Simulation summary

crystal & symmetry & method & mean atomic volume [Å^3/atom] \\
\hline
Fe13Ge3 & #221 & r2SCAN & 12.0 \\